LDA predicts that the (10-10) facet of trigonal PdTl2F6 (P-3m1, trigonal) (10.2 Å thick) has a calculated lowest direct band-gap energy E_dir of 1.383 eV.
PBEsol gives trigonal Ag3Cu2 (P-3m1, trigonal) a mass density of 9.350 g/cc and a mean interatomic distance between silver and its 6 nearest neighbouring atoms of 2.634 Å.
HSE06 predicts that Ti_Sc in a sheet of scandium oxide bromide (1 in every 8 substituted) has a substitution energy E_sub of 1.76 eV.
HSE06 gives Vac_C^{0} (site 4 of 4) in rhombohedral Hf4Zr3C7 (R-3m, rhombohedral) (relative to the pure elements, supercell of 42 atoms) (remark: doubtful: it includes the strain energy of another functional's geometry) an energy of formation of 0.82 eV.